Computed values

formula, space group, case, method, remark, result
orthorhombic In3GaTe3Se, Immm, -, optB86b-vdW, doubtful: it includes the strain energy of another functional's geometry, formation energy -0.30 eV per atom
orthorhombic Ni2CuSn (100) surface, Ama2, 4.2 Å film, DFT-PBE, -, work function 4.40 eV
Ru3TiAl2, P-3m1, -, DFT (LDA), -, density of states within about 0.4 eV of the Fermi level 0.600 states/eV per atom
rock-salt lead monoselenide (110) surface, Fm-3m, 8.8 Å film, DFT-PBE, -, surface energy 0.24 J/m²
rhombohedral Hf5C2N3, R-3m, -, DFT-PBE, -, volume 12.0 Å³ per atom
trigonal HfTiS4, P3m1, "vanadium on the titanium site, 1 in 4", rev-vdW-DF2, -, net spin moment of the cell 1 μB; largest spin moment on one atom 0.895 μB
TaNb2N3, P-6m2, "neutral Nb vacancy, under +1.5% of biaxial strain in the (0001) plane, 24-atom cell, from the pure elements", DFT-PBEsol, -, formation energy 4.06 eV
tetragonal Mg3ZnSe2S2, P4/mmm, -, SevenNet-l3i5 (machine-learned potential), -, bulk modulus 73 GPa
cubic PdTeSe, P213, -, DFT-PBE, doubtful: it includes the strain energy of another functional's geometry, formation energy -0.24 eV per atom
Mg3AsSb, Pm, "Na substituting for Mg (10-fold site), 1 in 18", DFT-PBE, -, lattice constant a 4.338 Å; lattice constant b 4.695 Å; lattice constant c 6.634 Å; mean distance from the doped site to its 10 nearest neighbours 3.073 Å; change in volume per atom 0.198 %
rhombohedral WSiC2, R3m, "neutral silicon vacancy defect, 28-atom cell, from the pure elements", DFT-PBEsol, -, formation energy 3.98 eV
GaAlSb2, R3m, "(11-20) surface, 6.6 Å film", RPBE, doubtful: the gap is so narrow that the bands may be crossed or inverted, theoretical smallest direct gap 0.363 eV
rhombohedral LiBiHf2O6, R3, -, SevenNet-l3i5 (machine-learned potential), -, volume 13.2 Å³ per atom
rhombohedral CdBe3SSe3, R3m, "iodine on the sulfur site, 1 in 4", r2SCANh, -, theoretical widest gap near the Fermi level 3.307 eV; theoretical gap between filled and empty levels 0.000 eV
orthorhombic BaSrBi (010) surface, Imm2, 10.4 Å film, MACE-MPA-0 (machine-learned potential), -, surface energy 0.32 J/m²
tetragonal Si3C2Ge, I-4m2, "phosphorus on the carbon site, 1 in 10", DFT (LDA), doubtful: it includes the strain energy of another functional's geometry, substitution energy 0.47 eV